First-principles data

r²SCAN predicts that CrWCl6 [R-3] (remark: not the ground state; doubtful: the run may have ended in a false, metastable or unconverged electronic or spin state) has a magnetic moment of 0.47 μB per atom.